Compound; Symmetry; Case; Method; Computed energy of the lowest unoccupied state relative to the highest occupied state [eV]; net spin magnetic moment per cell [μB]; Largest local magnetic moment (spin contribution) [μB]
UCu2P2O10; C2/m, no. 12; Se substitutional on O (site 4 of 4), 1/20 substitution; HSE06 hybrid DFT; 1.937; 0.000; 0.787